| Compound | Case | Method | Remark | Result |
|---|---|---|---|---|
| TaN(001)–amorphous Al₂O₃–TaN(001) junction | Ta atom (bonded to 1 O at 1.90 Å and 5 N at 2.11 to 2.29 Å; in the electrode's outer plane) in a stack | r²SCAN ΔSCF | atoms' shifts narrowly missed their lab check; one small model of the interface; the stack has a lower, rebuilt form | Ta 4f core-level shift relative to the free TaF₅ molecule (solid BE from E_F, molecular BE from E_vac) -10.96 eV; Ta 4f chemical shift from the mean binding energy in the electrode interior 0.81 eV |
| metal-insulator-metal stack (amorphous HfO₂, TaN(001) electrodes, O excess of 4.8 atoms/nm²) | Ta atom (bonded to 1 O at 2.08 Å, 5 N at 2.23 to 2.39 Å and 1 Ta at 2.75 Å; 2.9 Å from the defect's centre; in the electrode's outer plane) at H on O's site (1.9 Å into the amorphous HfO2 from the electrode's outer plane) in a stack | PBEsol ΔSCF on r²SCAN geometries | atoms' shifts narrowly missed their lab check; one small model of the interface; the stack has a lower, rebuilt form; includes a wider rearrangement of the stack; atoms move off their sites | Ta 4f core-level shift relative to the free TaF₅ molecule (solid BE from E_F, molecular BE from E_vac) -11.50 eV; ΔBE of Ta 4f (reference: mean line inside the electrode, defect absent) -0.11 eV; initial-state contribution to the Ta 4f core-level shift relative to the mean line position inside the electrode without the defect -0.18 eV; final-state contribution to the Ta 4f core-level shift relative to the mean line inside the electrode without the defect 0.07 eV |